TiMn3P2 in Pmn21 by r2SCAN → formation energy from the elements -0.8 eV per atom
LuN₂Sc in R3̄m, rhombohedral by r2SCAN → formation energy from the elements -2.1 eV per atom
K2TlBiCl6 in P21/c by r²SCAN+rVV10 → formation energy from the elements -1.7 eV per atom
ZnS2O7 in C2 by HSE06 → formation energy from the elements -1.4 eV per atom
CsCuBr3 in Pm-3m by r2SCAN → formation energy from the elements -1.1 eV per atom
Ni4BP in P4/mmm by r2SCAN → formation energy from the elements -0.4 eV per atom
CsCl-type CsF in Pm3̄m, cubic by r²SCAN+rVV10 → formation energy from the elements -2.9 eV per atom [lab value: CsF (cubic, Fm-3m): formation enthalpy -553.5 kJ/mol (298 K)]
TaS8 in P1 by r²SCAN+rVV10 → formation energy from the elements -0.4 eV per atom
Ti4TaNb5 in P4/mmm by PBE → formation energy from the elements 0.0 eV per atom
Be₄Ti₅Zn in P4/mmm, tetragonal by r2SCAN → formation energy from the elements -0.2 eV per atom
LiMnSi₂Th in P4₂/mmc, tetragonal by r2SCAN → formation energy from the elements -0.6 eV per atom
CLa₂ in P3̄m1, trigonal by r²SCAN+rVV10 → formation energy from the elements -0.2 eV per atom
celestine (O₄SSr) in Pnma, orthorhombic by r²SCAN+rVV10 → formation energy from the elements -2.5 eV per atom [lab value: formation enthalpy -345.3 kcal/mol (celestite, 298 K)]
CsAgLaBrCl4 in Ima2 by r²SCAN+rVV10 → formation energy from the elements -2.1 eV per atom
Sr4Ni2O3(AsO4)2 in R-3m by r2SCAN → formation energy from the elements -2.2 eV per atom
O₄PtRh in I4₁md, tetragonal by r2SCAN → formation energy from the elements -0.8 eV per atom
N₂NiTa₂ in I4/mmm, tetragonal by r2SCAN → formation energy from the elements -0.9 eV per atom
KMgP in P4/nmm by PBE → formation energy from the elements -0.7 eV per atom
Cs₂O₄SiZn in I4̄, tetragonal by r²SCANh → formation energy from the elements -2.3 eV per atom
Ag₅O₆Pb₂ in Cm, monoclinic by r2SCAN → formation energy from the elements -0.4 eV per atom
BrISe₈ in P1, triclinic by r²SCAN+D4 → formation energy from the elements 0.0 eV per atom
Co₃FePt in R3m, rhombohedral by r2SCAN → formation energy from the elements -0.1 eV per atom
Mn₇O₈ in C2, monoclinic by r²SCAN+U → formation energy from the elements -1.8 eV per atom
Cs2NaYBi2 in Ibam by PBE → formation energy from the elements -0.6 eV per atom
Li₄Mg₃N₆V₂ in C2/m, monoclinic by r²SCAN+rVV10 → formation energy from the elements -1.0 eV per atom
MgNa₂Sn in P6₃/mmc, hexagonal by r²SCAN+rVV10 → formation energy from the elements -0.3 eV per atom
Cl₃CoO₂ in Cmcm, orthorhombic by r²SCAN+U → formation energy from the elements -0.4 eV per atom
Cs₂Pt in Fm3̄m, cubic by PBE → formation energy from the elements 0.0 eV per atom
AlCa₂O₆V in R3̄, rhombohedral by r2SCAN → formation energy from the elements -3.1 eV per atom
Bi₃LiO₆ in R3̄, rhombohedral by r²SCAN+D4 → formation energy from the elements -1.3 eV per atom
SrZrN2 in P4/nmm by PBE → formation energy from the elements -1.3 eV per atom
BrOY in P4/nmm, tetragonal by vdW-DF3-opt2 → formation energy from the elements -3.1 eV per atom